Calculated properties

Q: What does DD-PBE0 on HSE06 geometries give for Ag on Zn's site next to N on O's site in wurtzite ZnO [P63mc] (charge +2, spin 1, about Cs symmetry) (remark: such values missed their lab check; not corrected for spin contamination)?
A: The zero-field splitting D (spin-spin part only) is 29125 MHz and the size of the zero-field splitting E (spin-spin part only) is 411 MHz.